{"formula": "Al9 Nb3 Ti4", "sg": "P4/mmm", "case": "neutral vacancy on the niobium sublattice (V_{Nb}) (site 1 of 2), 32-site supercell", "xc": "r²SCAN", "remark": "doubtful: the average over energy may be far from the value at the Fermi level itself, and can even change the other way", "average DOS within approximately ±0.4 eV of the Fermi level [states/eV per atom]": 0.596}
{"formula": "HfZrS4", "case": "sheet", "xc": "TPSS", "EA [eV]": 5.25}
{"formula": "Cu1 Fe5 N2 Pd2", "sg": "I4/mmm", "xc": "SevenNet-l3i5 (machine-learned potential)", "shear modulus (VRH average) [GPa]": 68.21, "Young's modulus (Voigt–Reuss–Hill average) [GPa]": 173.8, "highest Gamma-point phonon wavenumber of the calculated cell [cm-1]": 599.6, "ΔE_mix vs. Pm-3m Cu3PdN and Pm-3m Fe3PdN [meV/atom]": -10.62}
{"formula": "Ca2AsBr", "sg": "P3m1", "xc": "LDA", "CBM effective mass [m_e]": 0.26}
{"formula": "Hf2 N8 Sn3 Zr1", "sg": "P1", "case": "neutral zirconium-on-tin antisite defect (Zr_{Sn}) (site 2 of 3), 28 atoms per supercell, pure elements as reference", "xc": "PBEsol", "E_f [eV]": -3.85}
{"formula": "Ge1 O12 Si4 Sn1", "sg": "C2", "xc": "PBE", "harmonic mean of the directional hole effective masses [m_e]": 3.365}
{"formula": "CoPt2Ni", "sg": "Cmmm", "case": "Fe substituting for Co, 25% Fe", "xc": "r²SCAN", "average DOS within approximately ±0.4 eV of the Fermi level [states/eV per atom]": 0.825, "spin polarization ratio near the Fermi energy [%]": -58.51, "cell spin magnetic moment [μ_B]": 16.23, "maximum local spin moment [μ_B]": 3.377}
{"formula": "Pt1 S8 Sn1 Zr2", "sg": "C2/m", "xc": "PBE", "remark": "doubtful: the cell and its end members may not have kept one structure", "ΔE_mix vs. Imma ZrSnS4 and Imma ZrPtS4 [meV/atom]": -9.141}
{"formula": "Sr", "sg": "Fm-3m", "case": "substitutional lanthanum atom (La_{Sr}), 6.25% La-doped", "xc": "PBE", "length of lattice vector a [Å]": 5.975, "average of the 12 shortest interatomic distances from the doping site [Å]": 4.168, "atomic volume change ΔΩ/Ω0 [%]": -2.012}
{"formula": "Zn2TiO4", "sg": "P4322", "xc": "LDA", "remark": "doubtful: it includes the strain energy of another functional's geometry", "E_f [eV per atom]": -2.39, "experiment": "formation enthalpy = -2.4427 eV/atom (tetragonal, 298 K)"}
{"formula": "O2 Zr1", "sg": "Pnma", "case": "(010) face, thickness t = 3.4 Å", "xc": "PBEsol", "mean nearest-neighbour distance [Å]": 1.955, "film thickness measured between the outermost atomic centers [Å]": 2.546, "min. internuclear distance [Å]": 1.901}
{"formula": "Ca1 O6 Sc1 Sr1 V1", "sg": "I-4", "xc": "PBE", "remark": "doubtful: the cell and its end members may not have kept one structure", "ΔE_mix vs. I4/m Sr2ScVO6 and I4/m Ca2ScVO6 [meV/atom]": 4.034}
{"formula": "rutile VO2", "sg": "P42/mnm", "case": "(100) face, thickness t = 11.4 Å", "xc": "r²SCAN", "remark": "doubtful", "WF [eV]": 5.87, "experiment": "VO2 (P21/c): work function = 4.81 eV"}
{"formula": "AuSn3", "sg": "P4/mmm", "case": "(110) surface, 8.4 Å film", "xc": "PBEsol", "WF [eV]": 4.36}
{"formula": "ordered Mg0.5Zn0.5O", "case": "(001) slab, ~11 Å thick", "xc": "HSE06", "computed minimum direct band gap [eV]": 4.417}
{"formula": "Ag2 Cu1 Sn1", "sg": "P21/m", "xc": "r²SCAN", "average DOS within approximately ±0.2 eV of the Fermi level [states/eV per atom]": 0.250}
{"formula": "rock-salt NaF", "xc": "rev-vdW-DF2", "compression modulus [GPa]": 42, "experiment": "bulk modulus = 46.5 GPa (ultrasonic)"}
{"formula": "Nb1 Si6 W2", "sg": "C2/m", "case": "(001) face, thickness t = 9.0 Å", "xc": "PBEsol", "remark": "doubtful: it includes the strain energy of another functional's geometry", "surface energy σ [J/m^2]": 2.84}
{"formula": "La4N2S3", "sg": "Pnnm", "xc": "PET-OMat-S (machine-learned potential)", "E_f [eV per atom]": -1.98}
{"formula": "ordered TaAs0.5P0.5", "case": "(11-20) slab, approximately 10 Å thick, with Bi on the outermost As sites", "xc": "HSE06", "remark": "doubtful: the gap is so narrow that the bands may be crossed or inverted", "computed minimum direct band gap [eV]": 0.140}
{"formula": "Sb2 Se2 Te1", "case": "neutral vacancy on the selenium sublattice (V_{Se}) (3-fold site) in a sheet, 35-atom simulation cell, biaxially strained in-plane by +1.5%", "xc": "PBE", "vertical distance between the top and bottom atoms [Å]": 6.845, "average displacement of first-nearest-neighbor atoms away from the defect site [Å]": 0.053, "largest displacement of a host atom [Å]": 0.075}
{"formula": "Pb2CdAs2", "sg": "Cmc21", "xc": "PBEsol", "computed minimum direct band gap [eV]": 0.568}
{"formula": "Al1 Ga1 N3 Y1", "sg": "P21", "xc": "SevenNet-0 (machine-learned potential)", "lowest Γ-point phonon frequency excluding acoustic modes (imaginary reported as negative) [cm-1]": 127.2}
{"formula": "CdZnO2", "sg": "P3m1", "case": "N substituting for O (next to 4 Zn), 1 in 16", "xc": "PBEsol", "substitution energy [eV]": 4.39}
{"formula": "Cs4TeSe5", "sg": "Cm", "xc": "PBE", "mean Te NN distance [Å]": 2.586, "mean Se NN distance [Å]": 2.481}
{"formula": "Al1 Ga1 In1 N3", "sg": "Cm", "case": "neutral vacancy on the gallium sublattice (V_{Ga}) (site 2 of 2), 36-site supercell", "xc": "PBE", "computed E_LUMO − E_HOMO [eV]": 0.050}
{"formula": "Ca1 Si2 Zr1", "sg": "Amm2", "case": "(010) face, thickness t = 8.2 Å", "xc": "r²SCAN", "computed Eg [eV]": 0.00}
{"formula": "Ca1 Te2", "sg": "Pa-3", "xc": "r²SCAN", "density [g/cm³]": 4.500, "mean nearest-neighbour distance [Å]": 2.917, "length of lattice vector a [Å]": 7.582, "mean nearest-neighbour (NN) distance of calcium for a coordination number of 6 [Å]": 3.197}
{"formula": "As1 Ga1", "case": "(10-10) slab, ~10 Å thick", "xc": "LDA", "computed minimum direct band gap [eV]": 0.964}
{"formula": "Cu2 I1 N2 Sc1", "sg": "P-6m2", "case": "neutral vacancy on the nitrogen sublattice (V_{N}), 24-site supercell", "xc": "rev-vdW-DF2", "average DOS within approximately ±0.4 eV of the Fermi level [states/eV per atom]": 0.480}
{"formula": "Zn3AlGaO6", "sg": "R3m", "case": "neutral Zn interstitial, 33-atom cell", "xc": "HSE06@PBE", "computed widest DOS gap near the Fermi level EF [eV]": 2.156, "computed E_LUMO − E_HOMO [eV]": 2.156}
{"formula": "ordered Cd0.5Hg0.5S", "sg": "Pmn21", "case": "(100) face, thickness t = 6.3 Å", "xc": "HSE06@PBE", "computed minimum direct band gap [eV]": 2.549}